Computed values

Compound & Space group & Case & Method & Result \\
\hline
monoclinic AuCuSeS3 & P2_1/m & - & PET-MAD-S 1.6 (machine-learned potential) & formation enthalpy -0.1 eV/atom \\
baryte (barium sulfate) & - & (001) facet, 10.7 Å thick & DFT (LDA) & electron affinity χ 0.9 eV \\